Simulation summary

PBEsol predicts that SrPbHf2O6 in Imm2, no. 44 (-0.75% biaxial strain in the (100) plane) has a calculated bandgap energy of 3.43 eV.